Calculated properties

O vacancy with 2 added H atoms near the amorphous SiO$_2$/amorphous InGaZnO$_4$ interface, 1.6 Å into the amorphous SiO2 from interface 1 | HISS (remark: one site in one model; the passivant doesn't stay bonded at the defect; includes a wider rearrangement of the stack; its depth differs with its charge; not checked against measurements) | −ΔE for the capture of 2 free H atoms, E$_F$ at the VBM of a-InGaZnO$_4$ 11.27 eV | energy released on binding 2 free H atoms, for E$_F$ at mid-gap of amorphous InGaZnO$_4$ 7.72 eV